DFT results

We ran MACE-MPA-0+D3(BJ) (machine-learned potential) on the indium gallium zinc oxide (11-20) surface in R3m, No. 160 (d_slab = 4.9 Å) (remark: doubtful: the cells may differ in a second way, such as a distortion that only some of them made, so their differences needn't come from the stated change) and found that its surface energy is 1.4 J/m2.
We ran r2SCAN on the NbW3 (010) surface in Cmmm, No. 65 (d_slab = 4.5 Å) and found that its surface energy is 3.1 J/m2.
When the SrCu2Ge2 (100) surface in I4/mmm, No. 139 (d_slab = 8.4 Å) is calculated with optB88-vdW (remark: doubtful: it includes the strain energy of another functional's geometry), the surface energy is 1.1 J/m2.
When the (10-10) surface of δ′-NbN in P63/mmc (5.2 Å film) is calculated with PBE, the surface energy is 2.1 J/m2.